{"compound": "monoclinic AgY₂KO₄", "space_group": "C2/m", "method": "DFT-PBEsol", "theoretical energy band gap [eV]": 2.03}
{"compound": "Si2CGe", "space_group": "P-4m2", "system": "As substituting for Ge, 1 in 8", "method": "DFT (LDA)", "average DOS within approximately ±0.4 eV of the Fermi level [states/eV per atom]": 0.160}
{"compound": "ScCu3In2O6", "space_group": "C2/m", "system": "(010) surface, 9.8 Å film", "method": "DFT-PBEsol", "E_vac − E_VBM [eV]": 4.46}
{"compound": "cubic Re₂MoTi(110) slab", "space_group": "Fm3̄m", "system": "8.8 Å film", "method": "r²SCAN+SOC", "remark": "doubtful: it includes the strain energy of another functional's geometry", "γ_surf [J/m^2]": 3.25}
{"compound": "SnAlY₂Ge₂", "system": "(100)-oriented slab, about 10 Å thick (on the ordered crystal's own axes)", "method": "DFT-PBE", "WF [eV]": 3.11}
{"compound": "rhombohedral ordered Ge₀.₅Si₂.₅N₄", "space_group": "R3̄m", "system": "neutral silicon vacancy (V_Si) (4-fold site), 28-atom cell, from the pure elements", "method": "TPSS", "remark": "doubtful: it includes the strain energy of another functional's geometry", "defect formation energy [eV]": 9.98}
{"compound": "monoclinic Zr₇HfC₅N₃", "space_group": "Cm", "method": "DFT-PBE", "remark": "doubtful: it includes the strain energy of another functional's geometry", "energy relative to the composition-weighted average of HfZr₇N₈ and HfZr₇C₈ in their C2/m forms [meV per atom]": -49.53}
{"compound": "tetragonal GeO₂(100) slab", "system": "13.3 Å film", "method": "DFT-PBEsol", "mean NN distance [Å]": 1.872, "film thickness (nucleus to nucleus) [Å]": 13.07, "shortest interatomic distance [Å]": 1.833}
{"compound": "BN", "space_group": "F-43m", "system": "(110) surface, 12.7 Å film", "method": "WC", "E_vac − E_CBM [eV]": 4.14, "measured": "BN (cubic, F-43m): electron affinity -0.3 eV"}
{"compound": "trigonal PtSeTe", "space_group": "P3m1", "system": "two-dimensional (2D) nanosheet, 1 layer", "method": "DFT-r2SCAN", "remark": "doubtful: it includes the strain energy of another functional's geometry", "formation enthalpy [eV per atom]": -0.39}
{"compound": "tetragonal Sr₂Cs₅Sb₃", "space_group": "I4/mmm", "method": "SevenNet-l3i5 (machine-learned potential)", "bulk modulus B [GPa]": 12}
{"compound": "rhombohedral SnMgAs₂(112̄0) slab", "space_group": "R3m", "system": "8.6 Å film", "method": "revPBE", "E_vac − E_CBM [eV]": 4.29}